DFT results

[r2SCAN] ZrBe5 in P6/mmm: energy of formation = -0.3 eV/atom
[rev-vdW-DF2] CdI2-type TiBr2 in P-3m1: energy of formation = -1.1 eV/atom; vs experimental value: formation enthalpy -402 kJ/mol (298 K)
[r2SCAN] ScZrTaB6 in P6mm: shear modulus = 233 GPa, Young's modulus = 532 GPa
[r2SCAN] BaPd2AuSb in P4/nmm: density = 9.25 g/cm³, cohesive energy = 3.93 eV/atom, states at Fermi level = 0.643 per eV per atom
[r2SCAN+rVV10] YSiTe3 in P21/c: energy of formation = -0.9 eV/atom
[HSE06] Na3Ac2Ta3O12 in R-3: net moment = 0.0 μB/atom
[r2SCAN] CsCrH3 in P3121: density = 3.92 g/cm³, energy above competing phases = 154 meV/atom, cohesive energy = 2.27 eV/atom
[PBE] NbFe3B2 in P6/mmm: density = 7.69 g/cm³, cohesive energy = 6.05 eV/atom
[r2SCAN+rVV10] NiTe3 in R-3c: energy of formation = -0.1 eV/atom
[r2SCAN] NaV2O4 in Cmcm: energy of formation = -2.5 eV/atom
[r2SCAN+U] Cs2V2HF5 in Ama2: largest atomic moment = 2.04 μB, magnetisation = 0.00 T, lead of parallel spins over the best other order = -97 meV per magnetic atom
[r2SCAN] Ru8B7P in Amm2: volume = 10 Å³/atom